Simulation summary

RuPdNi2Ge4 (space group Pm), -0.75% biaxial strain in the (001) plane | DFT-LDA | theoretical energy gap: 0.00 eV
cubic PbTiO3 (space group Pm-3m), started as Pm-3m | HSE | theoretical energy gap: 2.76 eV
Bi2Te3 (space group R-3m, rhombohedral), -2.25% biaxial strain parallel to (0001), zero out-of-plane strain | r2SCAN+rVV10 | theoretical energy gap: 0.46 eV [experiment: unstrained Bi2Te3 (tetradymite-type, R-3m): band gap 0.13 eV (300 K)]
GaAl2BN4 (space group Pmm2, orthorhombic) | HSE06@PBE | theoretical energy gap: 3.22 eV
NbHf3O8 (space group C222, orthorhombic), +0.8% [100] uniaxial strain | GGA-PBEsol | theoretical energy gap: 0.00 eV
ordered MoS0.5Se1.5, two-dimensional (2D) nanosheet, in-plane uniaxial ε = +1%, ⊥ shortest lattice translation | WC | theoretical energy gap: 1.57 eV
wurtzite AlN, -0.75% isotropic strain within the (0001) plane | GLLB-SC | theoretical energy gap: 6.64 eV [experiment: unstrained AlN (2H, P63mc): band gap 6.2 eV (direct)]
NbMoReWS8 (space group Pmm2, orthorhombic), -1% isotropic strain within the (010) plane | r2SCAN+D3(BJ) | theoretical energy gap: 0.00 eV
ordered AlAs0.5Sb0.5 (space group P-4m2, tetragonal), lattice parameters set to Ga2AsSb values | DFT-LDA | theoretical energy gap: 0.57 eV
CaF2-type CoSi2, -1% isotropic strain within the (001) plane | vdW-DF | theoretical energy gap: 0.00 eV
Mg3Zn2CdS3Se3 (space group P31m, trigonal), +2.4% [0001] uniaxial strain | PBEsol+U | theoretical energy gap: 1.81 eV
La2Ag4MgCd (space group P4/mmm) | revPBE | theoretical energy gap: 0.00 eV
BaCaVO4 (space group I4mm, tetragonal), +1.5% isotropic strain within the (100) plane | GGA-PBEsol | theoretical energy gap: 0.00 eV
ordered Si0.5Ge0.5 (space group P-6m2, hexagonal), -0.5% isotropic strain within the (10-10) plane | r²SCAN | theoretical energy gap: 0.53 eV [experiment: Si0.5Ge0.5 (alloy, amorphous): optical gap 1.43 eV (film, hydrogenated a-Si,Ge:H, about 50 at.% Ge, magnetron sputtered, Tauc plot)]
ZnHgSSe (space group R3m), -2% uniaxial strain along [11-20] | HSE06@PBE | theoretical energy gap: 1.18 eV
Ga3Se2S, two-dimensional (2D) nanosheet, biaxially strained in plane by -1.5% | GGA-PBE | theoretical energy gap: 2.28 eV
orthorhombic SrZrO3 (space group Pnma, orthorhombic) | GGA-PBEsol | theoretical energy gap: 3.76 eV
NbSiC2 (space group P3m1), +1.6% biaxial strain in the (0001) plane, other dimensions held | GGA-PBE | theoretical energy gap: 0.00 eV
Cd2SSe (space group C2/m), -1.5% biaxial strain in the (100) plane | WC | theoretical energy gap: 0.00 eV
Ga3P2As (space group Imm2, orthorhombic), -1.2% [001] uniaxial strain | HSE06@PBE | theoretical energy gap: 1.87 eV
CaPdF6 (space group R-3, rhombohedral) | HSE | theoretical energy gap: 4.25 eV
defect chalcopyrite CdIn2Te4, -0.8% [001] uniaxial strain | HSE | theoretical energy gap: 1.58 eV [experiment: unstrained CdIn2Te4 (I-4): band gap 1.15 eV (293 K, indirect, unpolarized, optical absorption)]
Ga3PAs2 (space group P3m1, trigonal), -1% [1-100] uniaxial strain | HSE06@PBE | theoretical energy gap: 1.45 eV
HfSnS4 (space group P3m1), -1% biaxial strain in the (0001) plane | PBE0 | theoretical energy gap: 2.64 eV